glassy InGaZnO4, In atom (bonded to 6 O; 3.82 Å from the defect) at an O vacancy (charge 0; the missing O was bonded to 1 In and 2 Ga; nearest metals Ga at 1.6 Å, Ga at 1.8 Å, In at 2.3 Å, Zn at 2.9 Å and Zn at 3.0 Å) | HSE06 on r2SCAN geometries (remark: such values missed their lab check, which had only other elements; a learned potential made the glass) | C_Q (e²qQ/h) of ¹¹⁵In 179 MHz